Calculated properties

At the PBEsol level, substitutional Ge on the As site in BiSr<sub>5</sub>As<sub>2</sub> in Fmmm (site fraction 1/8) shows a density of states within about 0.4 eV of the Fermi energy of 0.319 states/eV per atom.

At the PET-MAD-S 1.6 (machine-learned potential) level, Sn<sub>3</sub>Cu<sub>4</sub>SiP<sub>8</sub> in C2 shows a V/N of 20.2 Å³ per atom.

At the HSE12s+SOC level, a (100) slab of Si<sub>4</sub>CGe<sub>3</sub> in I-42m (d<sub>slab</sub> = 13.1 Å) shows a theoretical E<sub>g</sub> (direct) of 0.394 eV.

According to r2SCAN, a (101) slab of CoCu<sub>2</sub>Br<sub>4</sub> in I-42m (d<sub>slab</sub> = 9.9 Å) has an electron affinity of 4.57 eV.